DFT results

| Crystal | System | Method | Remark | Result |
|---|---|---|---|---|
| amorphous mixed oxide of indium, gallium and zinc in the atomic proportions 3:1:2 | In atom (bonded to 6 O; 3.28 Å from the defect) at an O vacancy with one H 2.3 Å away (charge -1; as H on metal; the missing O was bonded to 3 In and 1 Ga; the metals nearest to the vacant site are Ga at 1.8 Å, In at 2.1 Å, In at 2.3 Å, In at 2.7 Å and Zn at 3.0 Å) | HSE06 on r2SCAN geometries | such values missed their lab check, which had only other elements; a learned potential made the glass; the structure isn't a minimum in HSE06; it may ionize in a larger cell; metals trap two of the electrons, and in HSE06 such forms are almost never as stable as charge +1 | quadrupole coupling C_Q of ¹¹⁵In -273 MHz |
| amorphous mixed oxide of indium, gallium and zinc in the atomic proportions 3:2:1 | In atom (bonded to 6 O at 2.11 to 2.64 Å), melt-quench model no. 3, without defects | r²SCAN | such values missed their lab check, which had only other elements; a learned potential made the glass | quadrupole coupling C_Q of ¹¹⁵In 268 MHz; field-gradient asymmetry η 0.87 |
| amorphous In-Zn oxide (In:Zn = 1:1) | In atom (bonded to 5 O at 2.05 to 2.31 Å), defect-free, quenched sample 5 | HSE06 on r2SCAN geometries | such values missed their lab check, which had only other elements; a learned potential made the glass | quadrupole coupling C_Q of ¹¹⁵In 111 MHz |
| amorphous indium-gallium oxide (3:1 In:Ga) | In atom (bonded to 5 O; 2.90 Å from the defect) at interstitial H (charge +1; as a hydroxyl; nearest metals In at 2.4 Å, In at 2.4 Å, In at 2.8 Å, In at 2.9 Å and In at 2.9 Å) | LAK on r2SCAN geometries | such values missed their lab check, which had only other elements; a learned potential made the glass | quadrupole coupling C_Q of ¹¹⁵In -97 MHz |
| amorphous mixed oxide of indium, gallium and zinc in the atomic proportions 2:1:3 | In atom (bonded to 6 O; 3.64 Å from the defect) at interstitial H (charge +1; as a hydroxyl; nearest metals In at 2.6 Å, Ga at 2.6 Å, In at 2.7 Å, In at 3.1 Å and In at 3.2 Å) | HSE06 on r2SCAN geometries | such values missed their lab check, which had only other elements; a learned potential made the glass; includes a lasting rearrangement of the glass | quadrupole coupling C_Q of ¹¹⁵In 230 MHz |
| amorphous mixed oxide of indium, gallium and zinc in the atomic proportions 3:1:1 | In atom (bonded to 6 O; 3.33 Å from the defect) at an O vacancy with one H 2.9 Å away (charge -1; as H on metal; the missing O was bonded to 2 In, 1 Ga and 1 Zn; the metals nearest to the vacant site are Ga at 1.4 Å, In at 2.0 Å, In at 2.2 Å, Zn at 2.4 Å and Ga at 3.2 Å) | HSE06 on r2SCAN geometries | such values missed their lab check, which had only other elements; a learned potential made the glass; the structure isn't a minimum in HSE06; it may ionize in a larger cell; metals trap two of the electrons, and in HSE06 such forms are almost never as stable as charge +1 | quadrupole coupling C_Q of ¹¹⁵In -158 MHz |
| amorphous indium-gallium oxide (2:1 In:Ga) | In atom (bonded to 6 O; 3.07 Å from the defect) at an O vacancy holding two H (charge 0; as two H on metals; the missing O was bonded to 1 In and 2 Ga; nearest metals Ga at 1.9 Å, Ga at 2.0 Å, In at 2.5 Å, In at 3.1 Å and In at 3.3 Å) | LAK on r2SCAN geometries | such values missed their lab check, which had only other elements; a learned potential made the glass | quadrupole coupling C_Q of ¹¹⁵In -162 MHz |
| amorphous indium-gallium oxide (1:5 In:Ga) | In atom (neighbours O at 2.15, 2.18, 2.18 and 2.25 Å; H at 1.68 Å; nearest metal Ga at 2.84 Å; 1.68 Å from the defect) at an O vacancy holding one H (charge -1; as H on metal; the missing O was bonded to 1 In and 2 Ga; nearest metals Ga at 1.4 Å, Ga at 1.6 Å, In at 2.4 Å, Ga at 2.8 Å and Ga at 3.4 Å) | r²SCAN | such values missed their lab check, which had only other elements; a learned potential made the glass; metals trap two of the electrons, and in HSE06 such forms are almost never as stable as charge +1 | quadrupole coupling C_Q of ¹¹⁵In -413 MHz; field-gradient asymmetry η 0.30 |
| amorphous mixed oxide of indium, gallium and zinc in the atomic proportions 1:2:1 | In atom (bonded to 5 O at 2.06 to 2.39 Å), melt-quench model no. 6, without defects | HSE06 on r2SCAN geometries | such values missed their lab check, which had only other elements; a learned potential made the glass | quadrupole coupling C_Q of ¹¹⁵In -343 MHz |
| amorphous InGaZnO4 (a-InGaZnO4) | In atom (with a share of the trapped electrons; neighbours O at 2.04, 2.20, 2.23 and 2.37 Å; nearest metal Zn at 2.94 Å; 2.05 Å from the defect) at an O vacancy holding one H (charge -1; as H on metal; the missing O was bonded to 3 In and 1 Zn; nearest metals In at 1.7 Å, Zn at 1.7 Å, In at 2.1 Å, In at 2.5 Å and Ga at 3.6 Å) | HSE06 on r2SCAN geometries | such values missed their lab check, which had only other elements; a learned potential made the glass; it may ionize in a larger cell; metals trap two of the electrons, and in HSE06 such forms are almost never as stable as charge +1 | quadrupole coupling C_Q of ¹¹⁵In -300 MHz; field-gradient asymmetry η 0.28 |
| amorphous In-Zn oxide (In:Zn = 5:1) | In atom (with a share of the trapped electrons; neighbours O at 2.06, 2.14 and 2.21 Å; nearest metal In at 2.94 Å; 1.52 Å from the defect) at an O vacancy with one H 2.8 Å away (charge -1; as H on metal; the missing O was bonded to 3 In; the metals nearest to the vacant site are In at 1.5 Å, In at 1.9 Å, In at 2.3 Å, In at 2.8 Å and In at 3.4 Å) | r²SCAN | such values missed their lab check, which had only other elements; a learned potential made the glass; metals trap two of the electrons, and in HSE06 such forms are almost never as stable as charge +1; the sign means little, as η is near 1 | quadrupole coupling C_Q of ¹¹⁵In -221 MHz; field-gradient asymmetry η 0.95 |
| amorphous mixed oxide of indium, gallium and zinc in the atomic proportions 5:1:3 | In atom (bonded to 5 O; 3.62 Å from the defect) at an O vacancy holding one H (charge +1; as H on metal; the missing O was bonded to 1 In, 1 Ga and 1 Zn; nearest metals Ga at 1.7 Å, Zn at 1.8 Å, In at 2.3 Å, Zn at 3.4 Å and In at 3.5 Å) | LAK on r2SCAN geometries | such values missed their lab check, which had only other elements; a learned potential made the glass; the sign means little, as η is near 1 | quadrupole coupling C_Q of ¹¹⁵In -322 MHz |